Compound; Space group; System; Theory; Remark; Result
Ti₆IrPd intermetallic; I4/mmm, #139; -; r2SCAN+SOC; -; enthalpy of formation -0.4 eV/atom
HfNbV2C4; Pmm2; -; PET-OMAD-S (machine-learned potential); -; enthalpy of formation -0.6 eV/atom
In₂AlBAs₄; Amm2, #38; (001) plane strained biaxially by +2.25%; r2SCAN; -; "length of lattice vector a 4.080 angstrom; cell parameter along the b axis 8.155 angstrom; unit cell dimension c 11.31 angstrom; calculated density 5.003 g/cm^3; mean nearest-neighbour (NN) spacing 2.349 angstrom; smallest first-neighbour distance of boron 2.160 angstrom"
CaZn₂PCl₃; Pm, #6; -; GW (G0W0@HSE06); -; calculated minimum direct band gap 3.795 eV
rubidium barium silver bromide (RbBa₂AgBr₆); R3, #146; -; MACE-MPA-0 (machine-learned potential); -; bulk modulus B0 16 GPa
MoP₄ (molybdenum tetraphosphide); C2/m, #12; -; r2SCAN; -; "electron-phonon coupling strength λ 0.456; electronic mean free path ℓ at 300 K 9.845 nm"
AlGa₃P₂Bi₂; C2, #5; -; MS2; doubtful: it includes the strain energy of another functional's geometry; mixing energy relative to Al₂PBi and Ga₂PBi in the I4̄2d structure 1.605 meV per atom
sodium beryllium arsenide (NaBeAs); P6̄m2, #187; -; PBEsol; -; bulk modulus B0 46 GPa